DFT results

CaRuIrGe2 (I-4m2)
functional: r2SCAN meta-GGA
optical absorption per unit volume of a small spherical particle in water between 400 and 700 nm: 16 μm²/μm³
optical absorption per unit volume of a small spherical particle in water between 700 and 1350 nm: 6.6 μm²/μm³

Ni2RhB (Cmcm)
functional: r2SCAN meta-GGA
optical absorption per unit volume of a small spherical particle in water between 400 and 700 nm: 18 μm²/μm³
optical absorption per unit volume of a small spherical particle in water between 700 and 1350 nm: 3.3 μm²/μm³